r2SCAN meta-GGA gives Ga3 Rh1 Sc1 Si2 Y2 (Amm2) a real part of the relative permittivity at 633 nm of 8.8 and an absorptive part ε2 of the complex permittivity for 633 nm light of 22.